Compound & System & Functional & Zero-point vibrational energy (ZPVE) correction to the barrier height, measured from the adsorbed state [eV] & ΔE$_{ZPE}$ of the TS with respect to the separated reactants [eV] & ΔZPE_ads before reaction [eV] & ZPE correction to the reaction energy, separated reactants → product [eV] \\
\hline
Si(001)-(2×1) with all other surface sites capped by H & reaction H2O(g) → OH* + H* (dissociative adsorption) at the two atoms of one dimer (bare Si and bare Si), 2.36 nm² surface cell & r2SCAN+rVV10 & -0.15 & -0.05 & 0.10 & 0.01 \\